DFT results

Within DFT-r2SCAN, orthorhombic LuWO4 [Cmmm] is found to have a lowest optical phonon frequency at Γ (imaginary shown as negative) of 51.89 cm^-1.